compound  symmetry  system  method  result
monoclinic TlBiSeI<sub>2</sub>  #11  -  rev-vdW-DF2  calculated minimum vertical gap of the isolated monolayer minus its band gap 0.00 eV; depth of the highest occupied state below the vacuum level in an isolated layer 6.05 eV; vacuum level difference across the freestanding monolayer 0.00 eV; calculated band gap increase from bulk to freestanding monolayer 0.04 eV; net magnetic moment per unit area of a freestanding monolayer 0 μB per nm²
K5Ag2Se2Cl3  R-3m  -  rev-vdW-DF2  formation enthalpy -1.41 eV atom⁻¹
Sc3Ni3GeAs2  P-62m  -  r2SCAN  formation enthalpy -1.00 eV atom⁻¹
orthorhombic LiNbB<sub>3</sub>H  #63  -  r2SCAN  modulus of rigidity 90 GPa; Young's modulus (Y) 213 GPa
NaWF7  Cm  -  r2SCAN  modulus of rigidity 9 GPa; Young's modulus (Y) 22 GPa
orthorhombic RhVO<sub>4</sub>  #59  -  HSE06 with spin-orbit coupling  calculated E<sub>g</sub> 0.98 eV
rhombohedral CuFe<sub>2</sub>O<sub>3</sub>  #160  -  r2SCAN+U  largest atomic magnetic moment 3.94 μ_B; magnetisation μ<sub>0M</sub> 0.00 T
monoclinic Li<sub>2</sub>Mg<sub>2</sub>HfO<sub>5</sub>  #12  -  r2SCAN  formation enthalpy -2.96 eV atom⁻¹
orthorhombic VCuGa  #63  no spin  r2SCAN  formation enthalpy -0.12 eV atom⁻¹
orthorhombic TiAu<sub>2</sub>  #63  -  r2SCAN  largest atomic magnetic moment 0.69 μ_B; magnetisation μ<sub>0M</sub> 0.00 T; abs(P(E<sub>F</sub>)) 0.0 %; energy of the lowest non-ferromagnetic order relative to the ferromagnetic state -17 meV per magnetic atom
tetragonal LaAuZn<sub>4</sub>Si<sub>2</sub>  #123  -  r2SCAN  formation enthalpy -0.43 eV atom⁻¹
RhTi2Te4  P-3m1  -  r2SCAN+D4  volume per atom 23.9 Å³ per atom